* the gas-phase protolysis Mo(NH2)2F4 + NH3 → Mo(NH2)3F3 + HF: PW6B95-D3(BJ)//ωB97X-D3(BJ) (remark: the same calculation in ωB97M-V missed its lab check on activation energies) activation enthalpy at 298 K relative to the separated reactants on the singlet surface 50.0 kJ mol⁻¹
* (001)-oriented polar orthorhombic HfO2 (space group Pca2_1) between short-circuited (111)-oriented silver electrodes, 8-cation-layer monodomain film, abrupt interfaces, face-centered cubic silver strained to match, cubic fluorite as the polarization reference: PBEsol with a finer k-mesh on r2SCAN+rVV10 geometries (remark: the same calculation in r2SCAN+rVV10 missed its lab check; includes any change in the interface's bonding) n-type SBH difference between polarization states (away from minus toward the electrode) 0.06 eV
* amorphous mixed oxide of indium, gallium and zinc in the atomic proportions 3:2:1, Ga atom (bonded to 4 O at 1.79 to 1.90 Å), quenched structure 4, no defects: DFT-r2SCAN (remark: such values missed their lab check; a learned potential made the glass) ⁷¹Ga NMR quadrupolar coupling parameter C_Q 22.5 MHz, EFG asymmetry parameter η 0.83
* amorphous mixed oxide of indium, gallium and zinc in the atomic proportions 1:1:2, O atom (neighbours Ga at 1.89 Å (which has 4 O), Zn at 2.01 Å (4 O), Zn at 2.02 Å (4 O), Zn at 2.20 Å (4 O); 2.74 Å from the defect) at an O vacancy holding two H (charge 0; as two H on metals; the missing O was bonded to 1 In, 1 Ga and 2 Zn; nearest metals In at 2.1 Å, Zn at 2.1 Å, Zn at 2.1 Å, Ga at 2.5 Å and Zn at 3.4 Å): LAK on r2SCAN geometries (remark: such values missed their lab check; a learned potential made the glass) ¹⁷O quadrupolar coupling constant C_Q 1.76 MHz, EFG asymmetry parameter η 0.65